Mn4AsP3 (P-6m2) by MACE-MPA-0 (machine-learned potential) (remark: doubtful: it relaxed to a cell whose proportions differ from the given one's by over 8%) → lowest optical phonon frequency at Γ (imaginary shown as negative) 117.8 1/cm
ordered Ge₀.₅Si₀.₅S₂ (I4̄, no. 82) by MACE-MPA-0+D3(BJ) (machine-learned potential) → lowest optical phonon frequency at Γ (imaginary shown as negative) 100.8 1/cm